Task: estimate the HSEsol result for a sheet of NiC$_4$N$_2$H$_8$O$_4$ (C2/m) (1 layer).
Answer: net magnetization 0.11 μ_B/atom

Task: estimate the DFT-r2SCAN result for the (001) surface of ScBN$_2$ (C2/m) (14.6 Å film).
Answer: surface energy σ 0.66 J/m²

Task: estimate the DFT-HSE06 result for a (010) film of FeCoSi (about 7 Å thick, with Rh for the outermost Co) (remark: doubtful).
Answer: workfunction 4.92 eV

Q: What does DFT-r2SCAN give for a substitutional mercury impurity at the zinc site (Hg$_\text{Zn}$) in ordered Mg$_{0.2}$Cd$_{0.4}$Zn$_{0.4}$O (I$\bar{4}$m2) (1 in 10)?
A: The cell parameter a is 3.358 angstrom, the lattice constant c is 24.20 angstrom, the average distance from the impurity site to the 4 nearest atoms is 2.257 angstrom and the ΔV$_{atom}$/V$_{atom}$ is 1.571 %.

Task: estimate the HISS result for the (110) surface of V3SiC (Cmcm) (5.8 Å film).
Answer: workfunction 3.52 eV

Task: estimate the DFT-r2SCAN result for a neutral Au-on-Cu antisite in Pd2Au3Cu (C2/m) (36-atom cell).
Answer: average outward displacement of the defect's nearest neighbors 0.048 angstrom and greatest distance moved by any host atom 0.095 angstrom

Task: estimate the DFT-PBEsol result for PtCu$_4$ (I4/m).
Answer: mean atomic volume 12.2 A^3/atom

Q: What does PET-MAD-S 1.6 (machine-learned potential) give for ordered In$_{0.75}$Ga$_{0.25}$Sb$_{0.75}$As$_{0.25}$ (Pm)?
A: The B$_0$ is 40 GPa.

Task: estimate the DFT (LDA) result for SrAgCu$_2$ (R3m).
Answer: average DOS within approximately ±0.2 eV of the Fermi level 0.384 states/eV per atom and average Fermi velocity 6.961 10⁵ m/s

Task: estimate the DFT (LDA) result for the (101) surface of CaPd$_4$Sn$_2$ (I4/mcm) (5.8 Å film) (remark: doubtful: it includes the strain energy of another functional's geometry).
Answer: surface energy σ 1.36 J/m²

Q: What does PBEsol+DMFT give for the (110) surface of CrIrGa2 (Fm-3m) (6.4 Å film)?
A: The maximum PM-phase persistent d-shell moment is 3.875 μ_B and the largest unscreened (instantaneous) d-shell local moment is 4.038 μ_B.

Q: What does BEEF-vdW give for Mn$_8$CN (Fm$\bar{3}$m)?
A: The average DOS within approximately ±0.4 eV of the Fermi level is 1.306 states/eV per atom, the spin polarization around the Fermi energy is 24.22 % and the maximum local spin moment is 3.452 μ_B.

Task: estimate the r²SCAN+rVV10 result for Ca$_2$Mn$_3$ReO$_{16}$ (Cm).
Answer: CaMn$_2$O$_8$–CaRe$_2$O$_8$ mixing energy (P$\bar{3}$m1 endmembers as reference) 0.912 meV per atom

Q: What does MACE-MPA-0 (machine-learned potential) give for Pd substituting for Cu in SrCuTaS4 (P21/m) (1 in 4)?
A: The substitutional energy is 0.37 eV.

Q: What does DFT-HSE06 give for a neutral missing tantalum atom (V$_\text{Ta}$) in TaRhZn$_2$ (P4mm) (32-atom cell)?
A: The average DOS within approximately ±0.4 eV of the Fermi level is 0.343 states/eV per atom.

Task: estimate the DFT-HSE06 result for the (11$\bar{2}$0) surface of ordered Mg$_{0.2}$Cd$_{0.4}$Zn$_{0.4}$Se (R3m) (6.2 Å film).
Answer: calculated E$_g$^dir 2.703 eV

Task: estimate the PBEsol+SOC result for the (001) surface of Ta$_6$Mo$_5$Co (Immm) (6.7 Å film).
Answer: net magnetization 0.09 μ_B/atom

Task: estimate the HSE06+D3 result for a sheet of InGaSe2 (Pmm2) (1 layer).
Answer: mean distance to the closest neighbouring atom 2.513 angstrom, out-of-plane distance between the outermost atoms 5.256 angstrom, cell parameter a 3.889 angstrom and b-axis lattice constant 6.771 angstrom

Q: What does r²SCAN+SOC give for neutral antisite germanium on the silicon sublattice (Ge$_\text{Si}$) in LaRu$_2$GeSi (I4mm) (25-atom cell)?
A: The average DOS within approximately ±0.4 eV of the Fermi level is 0.449 states/eV per atom.

Q: What does vdW-DF2 give for YAgSnTe$_3$ (P2$_1$/m) (remark: doubtful: it includes the strain energy of another functional's geometry)?
A: The ΔE$_f$ is -0.61 eV/atom.

Task: estimate the DFT (LDA) result for a substitutional oxygen impurity at the phosphorus site (O$_\text{P}$) (site 2 of 2) in Al$_2$NP (P3m1) (1 in 8) (remark: doubtful).
Answer: net magnetic moment of the simulation cell (spin only) 0.000 μ_B and maximum local spin moment 0.000 μ_B

Task: estimate the DFT-PBEsol result for the (100) surface of Sc$_3$Se (I$\bar{4}$) (11.0 Å film).
Answer: surface energy σ 1.22 J/m²

Q: What does DFT-HSE06 give for Ga$_4$Al$_2$AsSb$_5$ (C2)?
A: The mean atomic volume is 28.0 A^3/atom.

Task: estimate the DFT-r2SCAN result for a neutral missing fluorine atom (V$_\text{F}$) in a sheet of Ti$_2$CF$_2$ (45-atom cell).
Answer: out-of-plane distance between the outermost atoms 4.758 angstrom, average outward displacement of the defect's nearest neighbors 0.018 angstrom and greatest distance moved by any host atom 0.024 angstrom

Task: estimate the DFT-r2SCAN result for the (100) surface of Na$_2$CN$_2$ (C2/m) (11.8 Å film).
Answer: surface energy σ 0.68 J/m²

Q: What does r²SCAN+rVV10 give for ordered CdSnP$_{1.5}$As$_{0.5}$ (C2)?
A: The m$_e$* is 0.05 m0.

Task: estimate the DFT-r2SCAN result for a substitutional iridium impurity at the cobalt site (Ir$_\text{Co}$) (site 2 of 2) in Co$_3$Pd$_5$ (P4/mmm) (8.33% Ir).
Answer: average DOS within approximately ±0.4 eV of the Fermi level 0.805 states/eV per atom, spin polarization around the Fermi energy -53.66 %, net magnetic moment of the simulation cell (spin only) 29.8 μ_B and maximum local spin moment 2.233 μ_B

Q: What does DD-RSH-CAM give for a neutral missing selenium atom (V$_\text{Se}$) in Li$_2$RaGeSe$_4$ (I$\bar{4}$2m) (32-atom cell)?
A: The calculated widest band gap in the vicinity of the Fermi level is 2.414 eV and the calculated ε(lowest unoccupied) − ε(highest occupied) is 2.414 eV.

Task: estimate the HISS result for the (010) surface of AuCuF6 (P21/c) (5.5 Å film).
Answer: calculated E$_g$^dir 2.426 eV

Task: estimate the MS1 result for a sheet of RhPCl$_2$ (remark: doubtful).
Answer: ionisation energy 7.21 eV

Q: What does HSE03 give for the (11$\bar{2}$0) surface of ordered AlP$_{0.4}$Sb$_{0.6}$ (R3m) (8.3 Å film)?
A: The calculated E$_g$^dir is 1.551 eV.

Q: What does r²SCAN-L give for ordered FeS$_{0.5}$Te$_{0.25}$Se$_{0.25}$ (P4mm)?
A: The average DOS within approximately ±0.4 eV of the Fermi level is 0.726 states/eV per atom.